First-principles data

vanadium(III) oxide chloride [No. 59] by r2SCAN+D3(BJ) -> magnetic moment 0.67 μ_B/atom
Sn5Ge7 (tin germanide) [No. 115], Sb atom occupying a Ge lattice site (site 4 of 4), sublattice concentration 1/14 by MACE-MPA-0 (machine-learned potential) -> substitutional energy 0.23 eV